Simulation summary

1. La4InSbN (space group Cmcm): r2SCAN+rVV10 principal EFG component V_zz at the Sb site -7.31 ×10²¹ V/m², electric field gradient asymmetry η at the antimony nucleus 0.46, Sb quadrupolar coupling constant C_Q (absolute value) 96.0 MHz, frequency of the uppermost Sb NQR line 27.8 MHz, principal EFG component V_zz at the N site 3.78 ×10²¹ V/m², electric field gradient asymmetry η at the nitrogen nucleus 0.03
2. Gd3Ni6Ga2 (space group Im-3m): r2SCAN principal EFG component V_zz at the Gd site 14.7 ×10²¹ V/m², electric field gradient asymmetry η at the gadolinium nucleus 0.00, Gd quadrupolar coupling constant C_Q (absolute value) 451 MHz, frequency of the uppermost Gd NQR line 226 MHz, principal EFG component V_zz at the Ni site -2.78 ×10²¹ V/m², electric field gradient asymmetry η at the nickel nucleus 0.18
3. LaY2Ni2B2N3 (space group I4/mmm): r2SCAN principal EFG component V_zz at the B site -1.69 ×10²¹ V/m², electric field gradient asymmetry η at the boron nucleus 0.00, B quadrupolar coupling constant C_Q (absolute value) 1.66 MHz, frequency of the uppermost B NQR line 0.831 MHz
4. ScPd2Si (space group Cmcm): r2SCAN principal EFG component V_zz at the Sc site -1.29 ×10²¹ V/m², electric field gradient asymmetry η at the scandium nucleus 0.40, Sc quadrupolar coupling constant C_Q (absolute value) 6.84 MHz, frequency of the uppermost Sc NQR line 1.44 MHz, principal EFG component V_zz at the Pd site 5.99 ×10²¹ V/m², electric field gradient asymmetry η at the palladium nucleus 0.40
5. La2YSe3 (space group Fddd): r2SCAN+rVV10 principal EFG component V_zz at the Y site 0.61 ×10²¹ V/m², electric field gradient asymmetry η at the yttrium nucleus 0.28
6. Pr2MoO6 (space group I4_1/acd): r2SCAN principal EFG component V_zz at the Mo site -10.8 ×10²¹ V/m², electric field gradient asymmetry η at the molybdenum nucleus 0.00, Mo quadrupolar coupling constant C_Q (absolute value) 5.76 MHz, frequency of the uppermost Mo NQR line 1.73 MHz
7. LiTi2(PO4)3 (space group R-3c): r2SCAN principal EFG component V_zz at the Li site 0.00 ×10²¹ V/m², principal EFG component V_zz at the Ti site 0.057 ×10²¹ V/m², electric field gradient asymmetry η at the titanium nucleus 0.00, Ti quadrupolar coupling constant C_Q (absolute value) 0.339 MHz, frequency of the uppermost Ti NQR line 0.073 MHz, principal EFG component V_zz at the P site 1.22 ×10²¹ V/m²
8. NaFe(SO4)F·2H2O (space group P2_1/m): r2SCAN+U principal EFG component V_zz at the Na site -0.92 ×10²¹ V/m², electric field gradient asymmetry η at the sodium nucleus 0.33, Na quadrupolar coupling constant C_Q (absolute value) 2.31 MHz, frequency of the uppermost Na NQR line 1.18 MHz, principal EFG component V_zz at the Fe site 19.2 ×10²¹ V/m², electric field gradient asymmetry η at the iron nucleus 0.12